Within DFT (LDA), Janus SnSSe is found to have an electron band mass of 0.34 m_e.